DFT results

At the PBEsol on r2SCAN geometries level, an additional potassium atom in the amorphous Ni50Ta50 matrix (relaxed from the largest voids, mean over sites) (remark: the same calculation in r2SCAN missed its lab check; a learned potential made the glass; single hops understate the barrier to diffusion) shows a min E_m (single hop) of 1.40 eV.
At the PBEsol on r2SCAN geometries level, an extra Si atom in amorphous Ru80P20 (relaxed from the largest voids, mean over sites) (remark: the same calculation in r2SCAN missed its lab check; a learned potential made the glass; some hops end in hardly any well; other atoms move most in some hops; single hops understate the barrier to diffusion) shows a min E_m (single hop) of 0.92 eV.
At the DFT (r2SCAN) level, an additional antimony atom in the amorphous ZrB2 matrix (relaxed from the largest voids, mean over sites) (remark: this method missed its lab check; a learned potential made the glass; some hops end in hardly any well; single hops understate the barrier to diffusion) shows a min E_m (single hop) of 2.60 eV and a solution energy at the transition state of the lowest-barrier hop (bulk Sb reference) of 4.83 eV.
At the PBEsol on r2SCAN geometries level, an additional potassium atom in the amorphous ZrB2 matrix (relaxed from the largest voids, mean over sites) (remark: the same calculation in r2SCAN missed its lab check; a learned potential made the glass; single hops understate the barrier to diffusion) shows a min E_m (single hop) of 3.14 eV and a solution energy at the transition state of the lowest-barrier hop (bulk K reference) of 7.12 eV.